First-principles data

Task: estimate the BSE on r2SCAN result for Al11O15N in P1.
Answer: linear dichroism of the N K edge 1.03 Mb and depth of the N K edge's first peak under the conduction band by the Bethe-Salpeter equation -0.1 eV

Q: What does BSE on r2SCAN give for SiC2N2O6F6 in P-3m1?
A: The linear dichroism of the N K edge is 25.92 Mb and the depth of the N K edge's first peak under the conduction band by the Bethe-Salpeter equation is 8.3 eV.

Task: estimate the BSE on r2SCAN result for NF3 in P63mc.
Answer: linear dichroism of the N K edge 15.86 Mb and depth of the N K edge's first peak under the conduction band by the Bethe-Salpeter equation 9.7 eV

Q: What does BSE on r2SCAN give for Al9O12(NO2)F2 in P1?
A: The linear dichroism of the N K edge is 22.66 Mb and the depth of the N K edge's first peak under the conduction band by the Bethe-Salpeter equation is 7.9 eV.

Q: What does BSE on r2SCAN give for (NO)(SO3F) in R3m?
A: The linear dichroism of the N K edge is 25.21 Mb and the depth of the N K edge's first peak under the conduction band by the Bethe-Salpeter equation is 5.1 eV.

Task: estimate the BSE on r2SCAN result for NOF in Pnma.
Answer: linear dichroism of the N K edge 25.55 Mb and depth of the N K edge's first peak under the conduction band by the Bethe-Salpeter equation 6.9 eV

Q: What does BSE on r2SCAN give for (NF3)(CF4) in P21/c?
A: The linear dichroism of the N K edge is 12.91 Mb and the depth of the N K edge's first peak under the conduction band by the Bethe-Salpeter equation is 9.7 eV.

Task: estimate the BSE on r2SCAN result for Zn(NO2)F3 in P63/m.
Answer: linear dichroism of the N K edge 23.04 Mb and depth of the N K edge's first peak under the conduction band by the Bethe-Salpeter equation 8.5 eV

Task: estimate the BSE on r2SCAN result for ZnAlNOF6 in Imma.
Answer: linear dichroism of the N K edge 25.58 Mb and depth of the N K edge's first peak under the conduction band by the Bethe-Salpeter equation 7.4 eV

Q: What does BSE on r2SCAN give for spinel Si3N4?
A: The linear dichroism of the N K edge is 0.00 Mb and the depth of the N K edge's first peak under the conduction band by the Bethe-Salpeter equation is -1.8 eV.

Task: estimate the BSE on r2SCAN result for Ga3N2O2F11 in C2/m.
Answer: linear dichroism of the N K edge 25.94 Mb and depth of the N K edge's first peak under the conduction band by the Bethe-Salpeter equation 7.5 eV